Simulation summary

With HSE06 hybrid DFT, we obtain for a (010) slab of TiV4Cr (C2/m, #12) (10.4 Å thick film) a calculated bandgap of 0.00 eV.